{"compound": "In2AlAs2Sb", "space_group": "I-4m2", "method": "DFT-HSE06", "calculated minimum vertical band gap [eV]": 0.717}
{"compound": "stannite Cu2HgSiTe4", "space_group": "I-42m", "system": "Sb substituting for Te, 1 in 16", "method": "DFT-HSE06", "remark": "doubtful: it includes the strain energy of another functional's geometry", "substitution energy E_sub [eV]": 1.17}
{"compound": "monoclinic Ba3SrSnS5", "space_group": "#8", "method": "DFT-r2SCAN", "median of the energy distribution of optical transitions [eV]": 5.116}
{"compound": "tetragonal Y2Ir4CuP3", "space_group": "#115", "system": "sulfur replacing phosphorus (S_P) (4-fold site), substituted fraction x = 1/12", "method": "DFT-HSE06", "remark": "doubtful: the average over energy may be far from the value at the Fermi level itself, and can even change the other way", "electronic DOS in a window of about ±0.4 eV centered on the Fermi energy [states/eV per atom]": 0.247}
{"compound": "cubic HfPdZn2", "space_group": "#216", "method": "DFT-PBEsol", "formation energy per atom [eV atom⁻¹]": -0.44}
{"compound": "monoclinic Mo10Si5P", "space_group": "#5", "system": "neutral molybdenum vacancy defect (Vac_Mo) (6-fold site), pure-element reservoirs, 32-atom supercell", "method": "r²SCAN+SOC", "formation enthalpy [eV]": 1.12}
{"compound": "hexagonal ordered W0.2Mo0.8N", "space_group": "#187", "method": "DFT-r2SCAN", "lattice parameter a [angstrom]": 2.859, "c [angstrom]": 14.28}
{"compound": "orthorhombic SmOF", "space_group": "#62", "system": "(100)-oriented surface, t_film = 6.1 Å", "method": "DFT-PBEsol", "work function Φ [eV]": 4.33}